DFT results

crystal & theory & Eckart tunnelling correction κ for the highest-energy TS at 100 °C & Eckart tunnelling correction κ for the highest-energy TS at 200 °C & Eckart tunnelling correction κ for the highest-energy TS at 300 °C & Eckart tunnelling correction κ for the highest-energy TS at 400 °C \\
\hline
ligand-exchange pathway from MoO$_{2}$Cl$_{2}$ + SiH$_{2}$I$_{2}$ to MoO$_{2}$ClI + SiH$_{2}$ClI in the gas phase & ωB97M-V//ωB97X-D3(BJ) & 1 & 1 & 1 & 1 \\